Computed values

Calculations on a Br_S center (site 2 of 3) in wurtzite-stannite Cu2MgS4Si (1 out of 16) with DFT (r2SCAN) yield a cell spin magnetic moment of 1 μB and a maximum spin magnetic moment on a single atom of 0.278 μB.

Calculations on a W_Co center in Co [Fm-3m] (1 out of 27) with vdW-DF-cx (remark: doubtful) yield a cell spin magnetic moment of 38.75 μB.

Calculations on a neutral V_In center in InMn2Pd4Sn [R-3m] (32-site supercell) with DFT (PBEsol) (remark: doubtful) yield a cell spin magnetic moment of 33.63 μB.

Calculations on a Pb_Ag center in Ag2As2BaCa [P-3m1] (1 out of 8) with hybrid DFT (HSE06) (remark: doubtful) yield a cell spin magnetic moment of 0.500 μB and a maximum spin magnetic moment on a single atom of 0.063 μB.

Calculations on a neutral Li_i center in CuSe7SiY3 [P63] (24-site supercell) with vdW-DF-cx (remark: doubtful) yield a cell spin magnetic moment of 0.372 μB and a maximum spin magnetic moment on a single atom of 0.083 μB.

With PBEsol+SOC, we obtain for a Pd_In center in InP (1 out of 16) (remark: doubtful: the moment doesn't fit the electron count, so bands are partly filled on this k-mesh) a cell spin magnetic moment of 1.653 μB, a maximum spin magnetic moment on a single atom of 0.437 μB and a max. abs. orbital moment on a single atom of 0.047 μB.

With DFT (PBEsol), we obtain for a Br_Cl center in Ba3Cl2O5Tm2 [I4/mmm] (1 out of 4) a cell spin magnetic moment of 8 μB and a maximum spin magnetic moment on a single atom of 1.815 μB.

Calculations on a W_Pb center in rock salt PbTe (1 out of 16) with DFT (r2SCAN) yield a cell spin magnetic moment of 4 μB and a maximum spin magnetic moment on a single atom of 2.652 μB.

Calculations on a H_O center in tetragonal LaO4V [I41/amd] (3.12% H-doped) with DFT (r2SCAN) yield a cell spin magnetic moment of 1 μB and a maximum spin magnetic moment on a single atom of 0.721 μB.

With DFT (PBEsol), we obtain for Ag substituting for Mg in geikielite (MgTiO3) [R-3] (1 in 8) a cell spin magnetic moment of 1 μB and a maximum spin magnetic moment on a single atom of 0.413 μB.

Calculations on a Ga_Mn center in F7K2Mn2Rb [I4/mmm] (1 out of 4) with r2SCAN+rVV10 (remark: not the ground state; doubtful: the moment doesn't fit the electron count, so bands are partly filled on this k-mesh) yield a cell spin magnetic moment of 15.88 μB and a maximum spin magnetic moment on a single atom of 4.403 μB.

With DFT (r2SCAN), we obtain for an Au_Cd center in CdF7TlZr [Cmcm] (1 out of 4) a cell spin magnetic moment of 1 μB and a maximum spin magnetic moment on a single atom of 0.650 μB.